Relaxed structures from a DFT study of the reaction SiHCl3* → SiCl3* + H* on Si-terminated IrSi(011) (axes b < a < c) precovered with 5.1 F per nm²

They can include metastable forms and reference structures, such as a clean host or a free molecule. Learned potentials proposed many of the starting structures, and made any amorphous part.

A slab (F8Ir48Si48), relaxed in rev-vdW-DF2 with the first 48 atoms held:
104
Lattice="13.176 0 0 -5.5698 11.9409 0 0 0 25" pbc="T T F"
Si 6.923 2.416 6
Si -0.296 2.818 6
Si 2.237 5.401 6
Si 8.194 5.803 6
Si -2.449 8.386 6
Si 3.507 8.788 6
Si 6.04 11.371 6
Si -1.179 11.774 6
Ir 0.398 0.6 6.788
Ir 4.62 2.107 6.788
Ir 8.888 3.585 6.788
Ir -0.066 5.092 6.788
Ir 4.201 6.571 6.788
Ir 8.423 8.078 6.788
Ir -0.485 9.556 6.788
Ir 3.737 11.063 6.788
Ir 6.696 0.194 7.05
Ir 10.963 1.672 7.05
Ir 2.009 3.179 7.05
Ir 6.277 4.657 7.05
Ir -2.677 6.164 7.05
Ir 1.59 7.643 7.05
Ir 5.812 9.15 7.05
Ir -3.096 10.628 7.05
Si 2.703 0.961 7.837
Si 8.66 1.364 7.837
Si 11.193 3.947 7.837
Si 3.973 4.349 7.837
Si 6.506 6.932 7.837
Si -0.713 7.334 7.837
Si 1.82 9.917 7.837
Si 7.777 10.319 7.837
Si 12.434 0.724 8.916
Si 5.215 1.126 8.916
Si 7.747 3.709 8.916
Si 0.528 4.111 8.916
Si 3.061 6.694 8.916
Si 9.018 7.096 8.916
Si -1.625 9.68 8.916
Si 4.331 10.082 8.916
Ir 10.131 0.415 9.704
Ir 1.222 1.894 9.704
Ir 5.444 3.401 9.704
Ir 9.712 4.879 9.704
Ir 0.758 6.386 9.704
Ir 5.025 7.864 9.704
Ir -3.929 9.371 9.704
Ir 0.339 10.849 9.704
Ir 7.506 1.5 9.879
Ir -1.372 2.958 9.879
Ir 2.82 4.485 9.879
Ir 7.118 5.944 9.879
Ir -1.867 7.47 9.879
Ir 2.431 8.929 9.879
Ir 6.623 10.456 9.879
Ir -2.256 11.914 9.879
Si 3.505 2.267 10.701
Si 9.503 2.642 10.701
Si -1.181 5.252 10.701
Si 4.818 5.627 10.701
Si 7.308 8.237 10.701
Si 0.131 8.613 10.701
Si 2.622 11.222 10.701
Si -4.556 11.598 10.701
Si 0.126 2.087 11.93
Si 6.082 2.49 11.931
Si 8.615 5.072 11.931
Si 1.396 5.474 11.93
Si 3.929 8.058 11.93
Si -3.29 8.46 11.93
Si -0.757 11.043 11.93
Si 5.199 11.445 11.93
Ir 6.85 0.259 12.481
Ir 10.956 1.84 12.481
Ir 2.163 3.244 12.481
Ir 6.27 4.825 12.482
Ir -2.523 6.229 12.481
Ir 1.583 7.81 12.481
Ir 5.966 9.214 12.481
Ir -3.103 10.795 12.481
Ir 4.159 1.307 12.713
Ir 8.357 2.829 12.713
Ir -0.527 4.292 12.713
Ir 3.67 5.815 12.712
Ir 7.962 7.277 12.713
Ir -1.016 8.8 12.713
Ir 3.276 10.262 12.713
Ir 7.473 11.785 12.713
Si 9.05 0.613 13.586
Si 1.858 0.998 13.586
Si 4.362 3.599 13.586
Si 10.347 3.983 13.586
Si -0.324 6.584 13.586
Si 5.661 6.968 13.586
Si 8.166 9.569 13.586
Si 0.975 9.954 13.586
F 9.212 0.587 15.182
F 1.765 1.134 15.183
F 4.523 3.575 15.183
F 10.255 4.12 15.182
F -0.161 6.558 15.183
F 5.566 7.104 15.183
F 8.329 9.543 15.183
F 0.882 10.09 15.182
